Computed values

| Compound | Symmetry | System | Theory | Remark | Result |
|---|---|---|---|---|---|
| intermetallic LaZrPd$_2$ | P4/mmm, #123 | - | r²SCAN+SOC | - | volume 22 Å³ per atom |
| hafnium niobium silicide (HfNb$_2$Si$_6$) | C222, #21 | - | PET-OMat-S (machine-learned potential) | without LO-TO splitting | highest zone-center phonon frequency 381 cm⁻¹ |
| lithium silver gallium telluride (LiAgGa$_2$Te$_4$) | I$\bar{4}$, #82 | +3.6% uniaxial strain along [110] | PBEsol | - | energy relative to the unstrained cell 4.504 meV/atom; uniaxial stress, positive in tension 1.339 GPa |
| NaLiCuPS$_4$ | I$\bar{4}$, #82 | -0.8% biaxial strain in the (001) plane | r2SCAN | - | energy relative to the unstrained cell 0.312 meV/atom; mean in-plane stress, positive in tension -0.331 GPa |
| copper zinc zirconium selenide (Cu$_2$ZnZrSe$_4$) | I$\bar{4}$2m, #121 | +1.5% shear strain between [001] and [100] | v2-sregTM | - | calculated band gap 0.9 eV |
| Cu4Ni2Sn3Sb3 | R32 | - | TPSS | doubtful: it includes the strain energy of another functional's geometry | formation energy -0.1 eV per atom |
| scandium orthotantalate | P2$_1$/c, #14 | - | PBEsol | - | elastic Debye temperature 562.9 K |
| nickel metasilicate | R$\bar{3}$, #148 | -2.25% uniaxial strain along [0001], other dimensions held | PBEsol+DMFT | doubtful: the differences between the cells may be largely numerical noise or rounding | calculated band gap 5.5 eV |
| intermetallic Nb$_3$Co$_4$Cu | I4/mmm, #139 | - | MACE-MPA-0 (machine-learned potential) | without LO-TO splitting | highest zone-center phonon frequency 235 cm⁻¹ |
| rubidium beryllium phosphide (RbBeP) | P6$_3$/mmc, #194 | on the lattice of KBeP | r2SCAN | - | mean distance to the nearest neighbour 2.560 Å; mean distance from the Rb site to its 18 nearest neighbours 3.487 Å |
| lithium hexafluorotitanate | P$\bar{3}$1m, #162 | - | DD-r²SCANH | - | calculated band gap 9.9 eV |
| Pt2Mo-type MoNi$_2$ | - | -4.5% biaxial strain in the (001) plane | r2SCAN | without LO-TO splitting | highest zone-center phonon frequency 297 cm⁻¹ |
| lead cadmium selenide (Pb$_2$CdSe$_3$) | P$\bar{3}$m1, #164 | - | LDA | - | hole mass (harmonic mean over directions) 0.304 m_e |
| gold iridium sulfide (AuIrS$_2$) | R$\bar{3}$m, #166 | - | optB88-vdW | - | calculated smallest direct gap 1.274 eV |
| yttrium scandium gallium nitride (Y$_2$ScGaN$_4$) | Pmmm, #47 | - | r2SCAN | - | lowest optical phonon at the zone centre (negative if imaginary) -233.3 cm⁻¹ |
| magnesium beryllium zinc telluride (MgBeZnTe$_3$) | P3m1, #156 | - | HSE12s | - | calculated band gap 2.9 eV |